When tetragonal EuB2C2 in I4/mcm, no. 140 is calculated with r2SCAN meta-GGA, the calculated bandgap is 0.00 eV. We ran r2SCAN meta-GGA on monoclinic La4NiAu in P21/m, no. 11 and found that its enthalpy of formation is -0.39 eV per atom. We ran r2SCAN+rVV10 on monoclinic K3PrTm2Te6 in C2/m, no. 12 and found that its electron density-of-states effective mass is 1.4 m_e, its effective density of states at the conduction band edge at 300 K is 4.1e+19 cm⁻³, its E_CB2 − E_CB1 is 0.19 eV, its hole effective mass is 0.53 m_e, its hole DOS mass mdh is 0.96 m_e and its NV (300 K) is 2.3e+19 cm⁻³. We ran r2SCAN meta-GGA on monoclinic MnRh3As4 in Pm, no. 6 and found that its shear modulus μ is 62.7 GPa, its Young's modulus is 160 GPa, its Poisson's ratio ν is 0.28, its density ρ is 8.78 g/cm3, its K is 117 GPa and its AU is 0.24. We ran r2SCAN meta-GGA on orthorhombic antimony pentoxide in Cmmm, no. 65 and found that its enthalpy of formation is -1.32 eV per atom. Experimentally, Sb2O5 (cubic) has a formation enthalpy of -234.4 kcal/mol, or -1.452 eV/atom (298 K). When TiNi9In2 in P4/mmm is calculated with r2SCAN meta-GGA, the absorption cross section per unit volume of a small sphere in water from 400 to 700 nm is 15 μm²/μm³ and the absorption cross section per unit volume of a small sphere in water from 700 to 1350 nm is 2.6 μm²/μm³. When Ge3As4 in P-43m is calculated with r2SCAN meta-GGA, the average Bader volume per Ge atom is 19.9 Å³ and the average Bader volume per As atom is 25.8 Å³. When monoclinic Sr3Y2UN6 in C2/m, no. 12 is calculated with r2SCAN meta-GGA, the energy offset between the first and second valence bands is 0.00 eV. When triclinic MgGaAlTe3Se in P1, no. 1 is calculated with r2SCAN+rVV10, the compression modulus is 34 GPa. We ran r2SCAN meta-GGA on tetragonal YScRu in I4mm, no. 107 and found that its calculated bandgap is 0.00 eV. When orthorhombic Ca3CuAg2 in Pnma, no. 62 is calculated with r2SCAN meta-GGA, the principal EFG component Vzz at the Cu site is 3.96 ×10²¹ V/m², the ηQ(Cu) is 0.13, the size of the Cu NMR quadrupolar coupling CQ is 21.1 MHz and the position of the highest-frequency peak in the copper NQR spectrum is 10.6 MHz. We ran r2SCAN meta-GGA on cubic Ta6NbAl in Pm-3, no. 200 and found that its partial DOS of Ta 5d states at EF per eV and Ta atom is 0.75, its partial DOS of Nb 4d states at EF per eV and Nb atom is 0.71 and its partial DOS of Al 3p states at EF per eV and Al atom is 0.12.